{"compound": "uncovered monoclinic WO3 (001)", "system": "etch step NF3(g) → F (on 1 W) + NF2 (on 1 O) (NF3 breaking its N-F bond), surface area of 1.08 nm² per cell", "method": "r2SCAN+rVV10", "ZPE(TS) − ZPE(adsorbed state) [eV]": -0.04, "ΔZPE of the transition state relative to the separated reactants [eV]": 0.01, "zero-point correction to the adsorption energy before reaction [eV]": 0.05, "ZPE correction to the reaction energy (separated reactants → product) [eV]": 0.04}
{"compound": "(100) face of Si0.5Ge0.5 with a dimer reconstruction of 2×1 periodicity and one chemisorbed chlorine per dimer atom", "system": "recoil ejection of GeCl from the surface, center-of-mass impulse on GeCl along the outward normal, with its Ge atom 2.09 Å below the highest atom and 3 Ge-Si bonds to the substrate, cell area 1.22 nm², T = 0 K", "method": "RPBE on r2SCAN geometries", "remark": "not checked against measurements", "energy required to fully detach neutral GeCl without re-optimisation of either fragment [eV]": 4.48}
{"compound": "otherwise Cl-covered Ge(001)-2×1", "system": "reaction Br* + H* → HBr(g) (recombinative desorption) at the two atoms of one dimer (Ge-Br and Ge-H), 2.56 nm² cell", "method": "transition-state theory on HSE06-D3(BJ)//r2SCAN+rVV10 with a ωB97M-V cluster correction", "remark": "r2SCAN+rVV10 missed its lab check on barriers; the products lie above the transition state", "log10 k (k in s⁻¹) at 300 °C": -1.9, "log10 k (k in s⁻¹) at 400 °C": 0.3, "log10 k (k in s⁻¹) at 500 °C": 2.0}
{"compound": "reconstructed variant of OH-bearing amorphous Al2O3", "system": "recoil ejection of OH from the surface, center-of-mass impulse on OH along the outward normal, with its O atom 0.41 Å below the highest atom and 1 O-Al bond to the substrate, cell area 1.11 nm², T = 0 K", "method": "r2SCAN", "remark": "not checked against measurements; a learned potential made the glass", "energy required to fully detach neutral OH without re-optimisation of either fragment [eV]": 6.23}
{"compound": "Mo", "space_group": "Im-3m, cubic", "system": "ordered alloy formed by replacing 1 out of every 16 Mo atoms with Ga, Mo15Ga cell in Pm-3m, no net charge, uniaxial-stress tension in [100], other stress components zero", "method": "PBEsol", "remark": "not checked against measurements; earlier instabilities weren't tested", "ideal tensile strength (first maximum of the true stress) [GPa]": 24.6, "engineering strain at the peak of the tensile stress–strain curve [%]": 12.5, "relative change in theoretical tensile strength σth vs. the pure host [%]": -18.2}
{"compound": "MFM capacitor at V = 0 (film: Pca21 Hf0.5Zr0.5O2 (001), both electrodes: NbN (111) with Nb termination)", "system": "8 cation planes thick, ordered alloy, rock-salt NbN strained to fit the film, abrupt single-domain model, polarization counted from cubic fluorite, polarized from bottom to top, with one O moved from the film's outermost layer into the electrode at the top interface, one per 79 Å², neutral cell", "method": "LDA on r2SCAN+rVV10 geometries", "remark": "the same calculation in r2SCAN+rVV10 missed its lab check; an electrode reconstructed; includes a change in the film far from the defect", "net energy of relocating that O atom into the electrode [eV]": 2.33}
{"compound": "the gas-phase protolysis AlH(CH3)2 + (CH3)3CNH2 → Al((CH3)3CNH)(CH3)2 + H2", "method": "transition-state theory with Eckart tunneling on r2SCAN-D4//ωB97X-D3(BJ)", "remark": "the same calculation in ωB97M-V missed its lab check on rates", "common logarithm of the high-pressure limiting rate coefficient in cm³ molecule⁻¹ s⁻¹ at 100 °C": -12.9, "common logarithm of the high-pressure limiting rate coefficient in cm³ molecule⁻¹ s⁻¹ at 200 °C": -13.4, "common logarithm of the high-pressure limiting rate coefficient in cm³ molecule⁻¹ s⁻¹ at 300 °C": -13.7, "common logarithm of the high-pressure limiting rate coefficient in cm³ molecule⁻¹ s⁻¹ at 400 °C": -13.8}
{"compound": "a 5-atom Co cluster on monolayer MoTe2", "system": "lowest form found, unreacted with the surface", "method": "PBEsol", "remark": "the same calculation in r2SCAN+rVV10 missed its lab check; an atom lies within the surface; rests on an intact structure that is metastable against reacting with the surface", "formation energy per metal atom (reference: bulk metal) [eV]": 1.95, "binding energy per atom relative to free atoms (positive = bound) [eV]": 3.87}
{"compound": "bare α-quartz SiO2(0001), closed by siloxane bridges", "system": "band of the Si-N stretch of N bonded to two C and Si (mixed with the symmetric N-C stretch of CH3 bonded to N; motion of the slab's own bonds; one mode per cell) at the reacting site after the step SiMe3(NMe2) → SiMe3* + NMe2*, 1.4 nm² cell", "method": "PBEsol", "remark": "such values missed their lab check in r2SCAN+rVV10; the product may have lower forms; less sure, as it couples to atoms that were held", "vibrational frequency in the harmonic approximation [cm⁻¹]": 686}
{"compound": "Ag(111) (clean surface)", "system": "ordered monolayer of the carboxylic acid C12H24O2 (R-COOH → RCOO* + ½ H2, R = undecyl), surface density 4.63 molecules per nm², 1 in each cell", "method": "rev-vdW-DF2", "remark": "not checked against measurements", "average reaction energy per adsorbate (uncoated surface and gas as reference, negative = favourable) [eV]": -1.05, "area-normalized reaction energy with respect to the uncoated substrate and the vapor (negative values favorable) [eV/nm²]": -4.9, "work function of the surface without the monolayer [eV]": 4.77}
{"compound": "N at the fcc Cu Σ7(111) twist grain boundary", "system": "1 solute atom per 1.16 nm²", "method": "RPBE", "remark": "the same calculation in r2SCAN missed its lab check", "impurity segregation energy at the preferred site with respect to an interstitial position in bulk Cu (negative = exothermic) [eV]": -0.54}
{"compound": "amorphous indium-zinc oxide (1:2 In:Zn)", "system": "O atom (bonded to 2 In and 2 Zn; to 2 In and 3 Zn without the defect; 2.90 Å from the defect) at interstitial H (charge +1; as a hydroxyl; nearest metals Zn at 2.5 Å, Zn at 2.6 Å, Zn at 2.6 Å, Zn at 2.7 Å and Zn at 2.9 Å)", "method": "r2SCAN", "remark": "not checked against measurements; a learned potential made the glass; without the cell's charged background, about 0.2 eV higher per unit of positive charge; with the core hole its sign may differ", "initial-state oxygen 1s core-electron binding energy minus its mean value in the film without defects [eV]": 0.06, "initial-state O 1s core-level binding energy shift relative to the same atom in the defect-free structure [eV]": 0.14}